Computed values

According to r2SCAN, Ti4CoCu8Al3 in P4/mmm (at 8 GPa) has a unit cell dimension a of 2.838 angstrom, a c-axis lattice parameter of 25.25 angstrom, a theoretical density of 6.856 g/cm^3, a mean nearest-neighbor separation of 2.509 angstrom, a d$_{min}$(Co–first shell) of 2.408 angstrom and a longest Co–neighbour distance in the first coordination sphere of 2.408 angstrom.
At the M06-HF level, Ba$_{4}$HgPb$_{2}$ in R$\bar{3}$m, #166 shows a calculated min. direct gap of 4.637 eV.
At the AM05 level, Co$_{2}$Ir$_{3}$Al$_{4}$ in Pmmm, #47 (two-up, one-down spin sequence) shows a magnetic moment per atom of 0.13 μ_B/atom.
At the PBEsol level, V$_{6}$Pb$_{2}$O in P$\bar{3}$m1, #164 (in the unit cell of Ti$_{6}$Pb$_{2}$O) shows a mean nearest-neighbor separation of 2.256 angstrom and a d$_{avg}$ (V site to first-shell neighbours) of 2.048 angstrom.
According to SG4, Zr$_{2}$Nb$_{2}$C$_{3}$ in C2/m, #12 (remark: doubtful: it includes the strain energy of another functional's geometry) has a ΔE$_{f}$ of -0.81 eV/atom.
According to LDA, TiCs2I3Cl3 in Fmm2, #42 (remark: doubtful) has a CBM effective mass of 1.85 m0.
At the PBEsol level, half-Heusler ErNiSb in F$\bar{4}$3m, #216 shows a unit cell dimension a of 6.251 angstrom, a theoretical density of 9.454 g/cm^3, a mean nearest-neighbor separation of 2.707 angstrom, a d$_{min}$(Er–first shell) of 2.707 angstrom and a longest Er–neighbour distance in the first coordination sphere of 2.707 angstrom. When it is measured, a = 6.247 Å (half-Heusler, MgAgAs type).
According to HSEsol, Mg$_{2}$GeS$_{4}$ in Fd$\bar{3}$m, #227 has a calculated E$_{gap}$ of 1.29 eV.
According to HSE06, Ba$_{2}$CaAs$_{2}$ in Cmc2$_{1}$, #36 has a calculated E$_{gap}$ of 1.63 eV.
According to r2SCAN, Sb2InSn in P4/mmm has a ΔE$_{f}$ of -0.02 eV/atom.
At the GFN1-xTB (tight binding) level, GeSi$_{8}$C in R3m, #160 shows a mean atomic volume of 20.0 A^3/atom.
At the RPA@r2SCAN level, GaAlNAs in P3m1, #156 shows a ΔE$_{f}$ of -0.32 eV/atom.
According to OFR2, CoCu$_{7}$ in P$\bar{6}$m2, #187 has a D(E) averaged from about 0.2 eV below to about 0.2 eV above E$_{F}$ of 0.502 states/eV per atom, a spin polarisation in the vicinity of the Fermi level of -35.66 % and a highest spin magnetic moment among all atomic sites of 1.445 Bohr magnetons.
At the r2SCAN level, ZrRh4Ga3 in R-3m (-1% biaxial strain in the (0001) plane) shows a D(E) averaged from about 0.2 eV below to about 0.2 eV above E$_{F}$ of 0.512 states/eV per atom, an energy difference ΔE with respect to the unstrained lattice of 2.817 meV/atom and an avg. in-plane stress (+ = tension) of -3.020 GPa.
At the r2SCAN+D4+SOC level, Cu$_{2}$CdSiS$_{2}$Se$_{2}$ in C2, #5 (sheared by +0.75% between the [100] and [010] axes) shows a calculated E$_{gap}$ of 1.11 eV.
According to DD-r2SCANH, Sr$_{3}$Al$_{3}$Si$_{2}$SbO$_{14}$ in P321, #150 has a calculated min. direct gap of 7.838 eV.
According to PBEsol, Sn$_{2}$Pb$_{3}$Se$_{2}$Te$_{3}$ in Imm2, #44 has a mean atomic volume of 30.5 A^3/atom.
At the r2SCAN level, pyrochlore Bi$_{2}$Ir$_{2}$O$_{7}$ shows a mean atomic volume of 12.6 A^3/atom.
According to HSE06, Sc$_{2}$FeGa$_{4}$Sn$_{2}$ in I4/mmm, #139 has a ΔE$_{f}$ of -0.30 eV/atom.
At the HISS level, half-Heusler NdNiBi shows a calculated E$_{gap}$ of 0.00 eV.
According to r2SCAN, Cd$_{5}$HgS$_{3}$Te$_{3}$ in Cm, #8 has a mean atomic volume of 30.2 A^3/atom.
According to LDA, Pd$_{2}$S in P6$_{3}$/mmc, #194 (remark: doubtful: it includes the strain energy of another functional's geometry) has a ΔE$_{f}$ of -0.26 eV/atom.
According to HLE17, ordered YIn$_{0.5}$Ga$_{0.5}$CO in P3m1, #156 has a hole effective mass (harmonic mean over directions) of 0.644 m0.
At the r2SCAN level, FrAgSnCl$_{2}$F$_{4}$ in C2, #5 shows a calculated E$_{gap}$ of 3.05 eV.
According to r2SCAN, TaNbB$_{3}$ in Amm2, #38 (under uniaxial strain of +0.5% in the [010] direction) has a unit cell dimension a of 3.118 angstrom, a lattice constant b of 3.319 angstrom, a c-axis lattice parameter of 19.42 angstrom, a theoretical density of 10.12 g/cm^3, a mean nearest-neighbor separation of 2.047 angstrom and a d$_{min}$(Nb–first shell) of 2.367 angstrom.
At the SOGGA level, RuB in P$\bar{6}$m2, #187 shows a R(589 nm) of 44.48 %, a refractive index at 589 nm of 3.656, an extinction coefficient k at 589 nm of 2.159, a refractive index at 193 nm of 2.372 and an extinction coefficient k at 193 nm of 2.021.
According to WC, AuGaSTe in Cc (remark: doubtful) has a CBM effective mass of 0.36 m0.
According to r2SCAN, La3Rh4Si4 in Immm has a mean atomic volume of 19.6 A^3/atom.
According to MACE-MPA-0 (machine-learned potential), Ti$_{3}$S$_{4}$Te$_{2}$ in P3m1, #156 (remark: doubtful: it includes the strain energy of another functional's geometry) has a ΔE$_{f}$ of -1.10 eV/atom.
According to PBEsol+DMFT, Y$_{2}$CoNi$_{4}$Sn$_{3}$ in P$\bar{4}$m2, #115 has a largest lasting magnetic moment of any d shell in the paramagnetic regime of 1.420 Bohr magnetons, a max. instantaneous d moment of 1.786 Bohr magnetons and a mass enhancement m*/m of 3.282.
According to r2SCAN, Ga$_{2}$Al$_{4}$As$_{3}$Bi$_{3}$ in P3m1, #156 (in the unit cell of Ga$_{2}$Al$_{4}$As$_{3}$Sb$_{3}$) has a R(589 nm) of 37.74 %, a refractive index at 589 nm of 4.056, an extinction coefficient k at 589 nm of 0.704, a refractive index at 193 nm of 1.118 and an extinction coefficient k at 193 nm of 2.512.
At the LDA level, BaAgSeF in P4/nmm, #129 shows a ΔE$_{f}$ of -2.13 eV/atom.